First-principles data

At the r2SCAN+rVV10 level, the band of the bend of OH bonded to Si (mixed with the Si-O stretch of OH bonded to Si; motion of the slab's own bonds; the higher in wavenumber of 2 such; 4 modes per cell) at the reacting site before the step O-SiMe3* + Al2Me6 → O-Al2Me5* + SiMe4 (earlier: SiMe3(NMe2) binds at O-H and loses NMe2 as HNMe2) on α-cristobalite SiO2(101) with 4.9 single silanols per nm² (1.6 nm² cell) shows a fraction of the band's vibrational character from the assigned motion of 55 %. According to r2SCAN+rVV10, the band of the scissor of CH2 bonded to C and two Ru (mixed with the antisymmetric deformation of CH3 bonded to C; one mode per cell) at the reacting site after the step ZnEt2 → ZnEt* + Et* on Ru(0001) surface with a (2×2) overlayer of O in hcp hollows at 0.25 ML coverage (1.0 nm² cell) (remark: the product may have lower forms) has a fraction of the band's vibrational character from the assigned motion of 61 %.